compound & space group & case & method & remark & result \\
\hline
UWB4 & Cmmm & Sr substituting for U, 1 in 4 & r²SCAN-L & - & DOS within ~0.4 eV of E_F 0.476 states/eV per atom; degree of spin polarisation around E_F 32.97 %; largest single-site spin moment (m_max) 1.750 μB \\
monoclinic Sr3Pd7Si2 & C2/m, monoclinic & arsenic dopant on a silicon site (As_Si), 1 in 6 & PBEsol & - & DOS within ~0.4 eV of E_F 0.400 states/eV per atom \\
tetragonal La2Pt3GaSi4 & P-4m2, tetragonal & - & HISS & - & DOS within ~0.4 eV of E_F 0.253 states/eV per atom \\
hexagonal YRuP & P-62m, hexagonal & - & PBEsol & - & DOS within ~0.4 eV of E_F 0.340 states/eV per atom \\
monoclinic YAg5Al7 & C2, monoclinic & neutral silver vacancy (V_Ag) (next to 4 Ag and 6 Al), 26-atom cell & PBEsol & - & DOS within ~0.4 eV of E_F 0.274 states/eV per atom \\
orthorhombic RhPt2Zn & Cmmm, orthorhombic & neutral zinc vacancy (V_Zn), 32-atom cell & BEEF-vdW & - & DOS within ~0.4 eV of E_F 0.808 states/eV per atom \\
tetragonal Ti5Se4 & I4/m, tetragonal & - & LAK & - & DOS within ~0.4 eV of E_F 0.730 states/eV per atom \\
tetragonal MgV2O4 & I4_1/amd, tetragonal & tin dopant on a vanadium site (Sn_V), 1 in 8 & PBEsol & not the ground state & DOS within ~0.4 eV of E_F 0.505 states/eV per atom; degree of spin polarisation around E_F 80.34 %; total spin moment per cell 14.92 μB; largest single-site spin moment (m_max) 1.783 μB \\
monoclinic FeCoPd2Ni5 & Cm, monoclinic & - & PBEsol & - & DOS within ~0.4 eV of E_F 1.107 states/eV per atom; degree of spin polarisation around E_F -59.85 %; shear modulus (VRH average) 93.50 GPa; Hill-averaged Young's modulus 245.2 GPa; maximum zone-centre vibrational frequency of the computational cell 270.6 cm⁻¹; largest single-site spin moment (m_max) 2.876 μB \\
trigonal In3AlN3P & P3m1, trigonal & neutral phosphorus vacancy (V_P), 32-atom cell & LDA & - & DOS within ~0.4 eV of E_F 0.152 states/eV per atom \\
Ti3ZnAl & C2/c & - & PBEsol & - & DOS within ~0.4 eV of E_F 0.955 states/eV per atom \\
alpha-SnO & - & thallium dopant on a tin site (Tl_Sn), 1 in 16 & LDA & - & DOS within ~0.4 eV of E_F 0.090 states/eV per atom \\